DFT results

Compound, Symmetry, Functional, Remark, Result
SrCu2(BO3)2, I-42m, DFT (r2SCAN), -, percent change of axes for 1 percent of volume (a) 0.09; percent change of axes for 1 percent of volume (c) 0.82
ThCr2Si2-type BaNi2As2, -, DFT (r2SCAN), -, percent change of axes for 1 percent of volume (a) 0.28; percent change of axes for 1 percent of volume (c) 0.45
Hf3GeN2, P63/mmc, DFT (r2SCAN), -, percent change of axes for 1 percent of volume (a) 0.33; percent change of axes for 1 percent of volume (c) 0.34
La4N2S3, Pnnm, DFT (r2SCAN), -, percent change of axes for 1 percent of volume (a) 1.06; percent change of axes for 1 percent of volume (b) -0.07; percent change of axes for 1 percent of volume (c) 0.01
TiSe2 (titanium diselenide), R-3m, r2SCAN+rVV10, "In frozen waves, with the same functional and other k-points, the mode nearest to the one at 123 cm⁻¹ lies at 134, so that frequency is doubtful", percent change of axes for 1 percent of volume (a) 0.15; percent change of axes for 1 percent of volume (c) 0.70
Ni2Ge, P63/mmc, DFT (r2SCAN), -, percent change of axes for 1 percent of volume (a) 0.28; percent change of axes for 1 percent of volume (c) 0.44
N8 Sc3 Ti5, R-3m, DFT (r2SCAN), -, percent change of axes for 1 percent of volume (a) 0.34; percent change of axes for 1 percent of volume (c) 0.33
rhombohedral graphite (C), R-3m, r2SCAN+rVV10, -, percent change of axes for 1 percent of volume (a) 0.03; percent change of axes for 1 percent of volume (c) 0.94
K2 P2 Si1, Ibam, r2SCAN+rVV10, -, percent change of axes for 1 percent of volume (a) 0.44; percent change of axes for 1 percent of volume (b) 0.35; percent change of axes for 1 percent of volume (c) 0.21
Fe6 Ga1 Si1, P4/mmm, DFT (r2SCAN), -, percent change of axes for 1 percent of volume (a) 0.34; percent change of axes for 1 percent of volume (c) 0.32
Co2B (dicobalt boride), I4/mcm, DFT (r2SCAN), -, percent change of axes for 1 percent of volume (a) 0.30; percent change of axes for 1 percent of volume (c) 0.40
TaS2, R-3m, r2SCAN+rVV10, -, percent change of axes for 1 percent of volume (a) 0.13; percent change of axes for 1 percent of volume (c) 0.74
Ag1 Ba2 F8, Immm, DFT (r2SCAN), -, percent change of axes for 1 percent of volume (a) 0.24; percent change of axes for 1 percent of volume (b) 0.14; percent change of axes for 1 percent of volume (c) 0.62
Cr2 Ho1 Si2, I4/mmm, DFT (r2SCAN), -, percent change of axes for 1 percent of volume (a) 0.37; percent change of axes for 1 percent of volume (c) 0.26
Ta5 W3, P4/mmm, DFT (r2SCAN), -, percent change of axes for 1 percent of volume (a) 0.33; percent change of axes for 1 percent of volume (c) 0.34
Cu1 S2 Y1, Pnma, DFT (r2SCAN), -, percent change of axes for 1 percent of volume (a) 0.40; percent change of axes for 1 percent of volume (b) 0.34; percent change of axes for 1 percent of volume (c) 0.26
wurtzite beryllium oxide, P6_3mc, DFT (r2SCAN), -, percent change of axes for 1 percent of volume (a) 0.34; percent change of axes for 1 percent of volume (c) 0.33
H2 O6 S1 Th1, Pnma, DFT (r2SCAN), -, percent change of axes for 1 percent of volume (a) 0.53; percent change of axes for 1 percent of volume (b) 0.02; percent change of axes for 1 percent of volume (c) 0.45
Ca2 Cu1, Pnma, r2SCAN+rVV10, -, percent change of axes for 1 percent of volume (a) 0.46; percent change of axes for 1 percent of volume (b) 0.21; percent change of axes for 1 percent of volume (c) 0.32
Ag1 F6 Pd1, P-1, DFT (r2SCAN), -, percent change of axes for 1 percent of volume (a) 0.41; percent change of axes for 1 percent of volume (b) 0.45; percent change of axes for 1 percent of volume (c) 0.09
hexagonal Mn3Sn, P63/mmc, DFT (r2SCAN), -, percent change of axes for 1 percent of volume (a) 0.36; percent change of axes for 1 percent of volume (c) 0.29
Lu5 Ni1 Pb3, P6_3/mcm, DFT (r2SCAN), -, percent change of axes for 1 percent of volume (a) 0.26; percent change of axes for 1 percent of volume (c) 0.48
Ga1 N3 Ti4, P6_3/mmc, DFT (r2SCAN), -, percent change of axes for 1 percent of volume (a) 0.32; percent change of axes for 1 percent of volume (c) 0.35
La1 S3 Sc1, Pnma, DFT (r2SCAN), -, percent change of axes for 1 percent of volume (a) 0.20; percent change of axes for 1 percent of volume (b) 0.33; percent change of axes for 1 percent of volume (c) 0.47
O3 Sr1 Zn2, Immm, DFT (r2SCAN), -, percent change of axes for 1 percent of volume (a) 0.45; percent change of axes for 1 percent of volume (b) 0.32; percent change of axes for 1 percent of volume (c) 0.22
B4C (boron carbide), Cm, DFT (r2SCAN), -, percent change of axes for 1 percent of volume (a) 0.35; percent change of axes for 1 percent of volume (b) 0.33; percent change of axes for 1 percent of volume (c) 0.36
corundum-type indium sulfide, -, DFT (r2SCAN), -, percent change of axes for 1 percent of volume (a) 0.29; percent change of axes for 1 percent of volume (c) 0.41
Co3 Ni1, P6_3/mmc, DFT (r2SCAN), -, percent change of axes for 1 percent of volume (a) 0.33; percent change of axes for 1 percent of volume (c) 0.34
Ag3AsS4 (silver thioarsenate), I-42m, DFT (r2SCAN), -, percent change of axes for 1 percent of volume (a) 0.33; percent change of axes for 1 percent of volume (c) 0.34
Ga1 Hf5 Sn3, P6_3/mcm, DFT (r2SCAN), -, percent change of axes for 1 percent of volume (a) 0.33; percent change of axes for 1 percent of volume (c) 0.34
Fe1 Pd5, Cmmm, DFT (r2SCAN), -, percent change of axes for 1 percent of volume (a) 0.32; percent change of axes for 1 percent of volume (b) 0.32; percent change of axes for 1 percent of volume (c) 0.36
larnite (dicalcium silicate), -, DFT (r2SCAN), -, percent change of axes for 1 percent of volume (a) 0.37; percent change of axes for 1 percent of volume (b) 0.29; percent change of axes for 1 percent of volume (c) 0.40